Calculated properties

germanium monoselenide (GeSe), sheet, uniaxial Δa/a_0 = +1.5%, with a the shortest lattice vector | revTPSS | electron affinity 3.41 eV